Calculated properties

At the DFT-r2SCAN level, MoCrNiRh (space group #47) shows a Bader volume averaged over Mo sites of 14.0 Å^3, a Bader volume averaged over Cr sites of 10.2 Å^3, a Bader volume averaged over Ni sites of 12.0 Å^3 and a Bader volume averaged over Rh sites of 16.1 Å^3.